compound	space group	method	result
CdZnSeS	R3m	DD-r²SCANH with spin-orbit coupling	excess of the least direct gap over the band gap by DD-r2SCANH 0.00 eV
Mg2InSbN4	Pmn21	r2SCAN	lattice thermal conductivity in its best direction at 300 K by the Boltzmann equation in r2SCAN 61.09 W/(m K)